{"formula": "CoPt₂O₆", "sg": "P4₂/mnm, tetragonal", "xc": "r2SCAN+U", "formation energy from the elements [eV/atom]": -0.82}
{"formula": "Na2UF6", "sg": "P-3", "xc": "r2SCAN+U", "formation energy from the elements [eV/atom]": -3.62}
{"formula": "RbW2O6", "sg": "Fd-3m", "xc": "r2SCAN", "formation energy from the elements [eV/atom]": -2.31}
{"formula": "CsFeCrO₄", "sg": "P6₃, hexagonal", "xc": "PBE", "formation energy from the elements [eV/atom]": -1.75}
{"formula": "BiGeTaO₆", "sg": "Pc, monoclinic", "xc": "r2SCAN+rVV10", "formation energy from the elements [eV/atom]": -2.19}
{"formula": "HgI2", "sg": "Cmce", "xc": "r2SCAN+D4", "formation energy from the elements [eV/atom]": -0.34, "measured": "HgI2 (tetragonal, P42/nmc): formation enthalpy = -105.4 kJ/mol, or -0.3641 eV/atom (298 K)"}
{"formula": "D03 TbMg₃", "xc": "PBE", "formation energy from the elements [eV/atom]": -0.09}
{"formula": "Mg₂ZnN₂", "sg": "I4/mmm, tetragonal", "xc": "PBE", "formation energy from the elements [eV/atom]": -0.45}
{"formula": "MgAuGa", "sg": "P4/nmm, tetragonal", "xc": "r2SCAN", "formation energy from the elements [eV/atom]": -0.36}
{"formula": "LiH₅TeO₆", "sg": "Pc, monoclinic", "xc": "r2SCAN+rVV10", "formation energy from the elements [eV/atom]": -1.25}
{"formula": "Ce₃Sn", "sg": "Pm-3m, cubic", "xc": "r2SCAN", "formation energy from the elements [eV/atom]": -0.52}
{"formula": "ScBe₂C₂", "sg": "P-3m1, trigonal", "xc": "r2SCAN", "formation energy from the elements [eV/atom]": -0.29}
{"formula": "CaAlPO", "sg": "P4/nmm, tetragonal", "xc": "r2SCAN", "formation energy from the elements [eV/atom]": -1.52}
{"formula": "YbAu₂", "sg": "I4/mmm, tetragonal", "xc": "PBE", "formation energy from the elements [eV/atom]": -0.73}
{"formula": "Y2SiI2", "sg": "P-3m1", "xc": "r2SCAN+rVV10", "formation energy from the elements [eV/atom]": -1.35}
{"formula": "Cu3MnSeS3", "sg": "R3m", "xc": "r2SCAN+rVV10", "formation energy from the elements [eV/atom]": -0.42}
{"formula": "Li2BeB2O5", "sg": "C2", "xc": "HSE06", "formation energy from the elements [eV/atom]": -2.46}
{"formula": "ferroelectric CsH₂AsO₄", "xc": "PBEsol", "formation energy from the elements [eV/atom]": -1.45}
{"formula": "FeNi", "sg": "Pm-3m, cubic", "xc": "r2SCAN", "formation energy from the elements [eV/atom]": 0.04}
{"formula": "AgNiMn3O8", "sg": "R-3m", "xc": "r2SCAN+U", "formation energy from the elements [eV/atom]": -1.47}
{"formula": "SiO₂", "sg": "I-4, tetragonal", "xc": "r2SCAN", "formation energy from the elements [eV/atom]": -2.89, "measured": "SiO2 (α quartz, P3121): formation enthalpy = -911 kJ/mol (298.15 K)"}
{"formula": "CsCrF₃", "sg": "P4/mbm, tetragonal", "xc": "PBE", "formation energy from the elements [eV/atom]": -2.48}
{"formula": "Mn₄Co₃Al", "sg": "Amm2, orthorhombic", "xc": "r2SCAN", "formation energy from the elements [eV/atom]": -0.25}
{"formula": "ordered Zn₂NI₀.₅Cl₀.₅", "sg": "Pmn2₁, orthorhombic", "xc": "r2SCAN+rVV10", "formation energy from the elements [eV/atom]": -0.51}
{"formula": "Sr2NiCoO6", "sg": "C2/m", "xc": "r2SCAN", "formation energy from the elements [eV/atom]": -1.94}
{"formula": "Cu₂ZnO₄", "sg": "P2/c, monoclinic", "xc": "r2SCAN", "formation energy from the elements [eV/atom]": -0.81}
{"formula": "rhombohedral Sb2Se3", "sg": "R-3m", "xc": "r2SCAN", "formation energy from the elements [eV/atom]": -0.26, "measured": "Sb2Se3 (Pnma): formation enthalpy = -127.7 kJ/mol (298 K)"}
{"formula": "Tm(OH)₃", "sg": "Pc, monoclinic", "xc": "optB86b-vdW", "formation energy from the elements [eV/atom]": -2.04}
{"formula": "Tl2HgF6", "sg": "P4mm", "xc": "r2SCAN", "formation energy from the elements [eV/atom]": -1.84}
{"formula": "NaC4N3", "sg": "R-3c", "xc": "r2SCAN", "formation energy from the elements [eV/atom]": 0.14}
{"formula": "ordered RbAlSe₁.₅S₀.₅", "sg": "C2/c, monoclinic", "xc": "HSEsol", "formation energy from the elements [eV/atom]": -1.35}
{"formula": "Ti₅CuP₂", "sg": "Cmcm, orthorhombic", "xc": "r2SCAN", "formation energy from the elements [eV/atom]": -0.83}